Simulation summary

HSE06 gives RbGdO₂ in R3̄m a calculated widest gap in the density of states around E_F of 4.610 eV, a calculated HOMO-LUMO gap of 4.610 eV and a largest local magnetic moment (spin contribution) of 6.944 μB.

DD-PBE0 predicts that NaAuPbTe₂ in P1̄ has a calculated widest gap in the density of states around E_F of 1.451 eV and a calculated HOMO-LUMO gap of 1.451 eV.

r2SCAN+D3(BJ) gives Pt_Sn× (site 2 of 2) in Sn₄PtS₁₀ in P3̄m1 (supercell of 45 atoms) a calculated widest gap in the density of states around E_F of 1.125 eV and a calculated HOMO-LUMO gap of 1.125 eV.

HISS predicts that Bi_Se in Be₃ZnSe₄ in P4̄3m (1 of 32 replaced) has a calculated widest gap in the density of states around E_F of 1.536 eV, a calculated HOMO-LUMO gap of 1.224 eV, a net spin magnetic moment per cell of 1 μB and a largest local magnetic moment (spin contribution) of 0.192 μB.